DFT results

| Crystal | Space group | Case | Method | Remark | Result |
|---|---|---|---|---|---|
| reaction Ni(CO)2(NH3)⁺(g) → Ni(CO)2(g) + NH3⁺(g) | - | - | ωB97M-V//ωB97X-D3(BJ) | not checked against measurements; unsure, as CCSD(T) disagrees; the double hybrid and the other functionals disagree | dissociation energy (T = 0 K) 4.67 eV |
| amorphous InGaZnO4 generated with a cooling rate of 3 K/ps | - | O atom (bonded to 2 In, 1 Ga and 1 Zn; 3.74 Å from the defect) at an O vacancy (charge +2; the missing O was bonded to 2 In, 1 Ga and 1 Zn; nearest metals In at 2.3 Å, Zn at 2.4 Å, In at 2.4 Å, Ga at 2.7 Å and Zn at 3.2 Å) | r2SCAN meta-GGA | not checked against measurements; a learned potential made the glass; without the cell's charged background, about 0.2 eV higher per unit of positive charge; with the core hole its sign may differ | initial-state O 1s core-level shift (CLS) from the mean O binding energy in the defect-free film 0.23 eV; initial-state contribution to the O 1s binding energy shift, referenced to the same atom with no defect present 0.03 eV |
| single gas-phase pair of neutral Li and Mg atoms | - | head-on approach along the lowest potential curve found, at the stated c.m. energy | scalar-relativistic Hartree-Fock | not checked against measurements | minimum approach distance at an energy of 1 eV 2.198 Å; minimum approach distance at an energy of 3 eV 1.728 Å; minimum approach distance at an energy of 10 eV 1.172 Å; minimum approach distance at an energy of 30 eV 0.832 Å; minimum approach distance at an energy of 100 eV 0.572 Å; minimum approach distance at an energy of 300 eV 0.3564 Å |
| a-SiO2 with a surface OH coverage of 4.1 per nm² | - | reaction O-H* + MoCl5 → O-MoCl4* + HCl at a full inhibitor layer of butylphosphonic acid (bound by BuPO3H2 + OH* → PC4H10O3* + H2O; 3.4 per nm²), less one molecule per cell,, 1.45 nm² supercell | optB88-vdW//r2SCAN+rVV10 | not checked against measurements; one patch of a glass that a learned potential made; the separated products may be too high; the slab has a lower form | ΔE_rxn (separated reactants → separated products) -0.77 eV |
| MoPt2-type WPt2 | - | lattice parameters a < b < c | PBEsol + Boltzmann transport with electron-phonon scattering | the same calculation in r2SCAN missed its lab check on Hall coefficients for a constant mean free path; so anisotropic that a polycrystal's value can lie far from the mean | initial slope dρ_H/dB of the ordinary Hall resistivity for B ∥ a at 295 K (negative if electron-like) 3.82 ×10⁻¹⁰ m³/C; ordinary R_H (B ∥ b, B → 0, 295 K) 1.97 ×10⁻¹⁰ m³/C; low-field ordinary Hall coefficient R_H at 295 K for B ∥ c 3.28 ×10⁻¹⁰ m³/C; orientationally averaged weak-field ordinary Hall coefficient at 295 K 3.02 ×10⁻¹⁰ m³/C; phonon-limited Hall mobility at 295 K from direction-averaged transport coefficients 22 cm² V⁻¹ s⁻¹ |
| bare Ge(100) in the p(2×2) buckled-dimer reconstruction | - | O atom (bonded to 3 Ge of the surface) of reacted O2 (split into 2 × O (on Ge)), adsorbed at an areal density of 0.78/nm² | PBEsol ΔSCF on r2SCAN+rVV10 geometries | not checked against measurements; other products may be lower | O 1s chemical shift referenced to the oxygen atom bonded to 2 H in the free H2O molecule -4.31 eV |
| GaAs | F-43m | Sn on Ga's site at the antiphase boundary on (110), after sliding sideways from the ideal structure, charge +1 | r2SCAN (VASP) | not checked against measurements | segregation energy at the site closest to the fault plane (negative = bound) -0.271 eV |
| the gas-phase reaction C6H5NH2 + SiH(OSiH3)3 → H2 + Si(OSiH3)3(NHC6H5) | - | second reactant: a molecular model of a hydride; surface modeled: silica | transition-state theory with Eckart tunneling on PBE0-D3(BJ)//ωB97X-D3(BJ) | not checked against measurements | common logarithm of the high-pressure limiting rate coefficient in cm³ molecule⁻¹ s⁻¹ at 100 °C -35.5; common logarithm of the high-pressure limiting rate coefficient in cm³ molecule⁻¹ s⁻¹ at 200 °C -31.6; common logarithm of the high-pressure limiting rate coefficient in cm³ molecule⁻¹ s⁻¹ at 300 °C -29.0; common logarithm of the high-pressure limiting rate coefficient in cm³ molecule⁻¹ s⁻¹ at 400 °C -27.1 |